DFT (r2SCAN) predicts that tetragonal cadmium mercury zinc sulfide CdHgZn$_{2}$S$_{4}$ (I$\bar{4}$2m) (fixed MgHgZn$_{2}$S$_{4}$ cell) (remark: without LO-TO splitting) has a maximum zone-center phonon frequency (no LO-TO splitting) of 326 cm-1.
DFT-PBEsol gives cubic Li-Ca-Zr-Au compound LiCaZrAu (F$\bar{4}$3m) (remark: without LO-TO splitting) a maximum zone-center phonon frequency (no LO-TO splitting) of 325 cm-1.
DFT (LDA) gives monoclinic PtSBr$_{2}$ (P2$_{1}$/m) (remark: without LO-TO splitting) a maximum zone-center phonon frequency (no LO-TO splitting) of 387 cm-1.
DFT (r2SCAN) predicts that trigonal Mo-W compound Mo$_{4}$W$_{5}$ (P$\bar{3}$m1) ([1$\bar{1}$00]–[0001] shear strain: +4.5%) (remark: without LO-TO splitting) has a maximum zone-center phonon frequency (no LO-TO splitting) of 266 cm-1.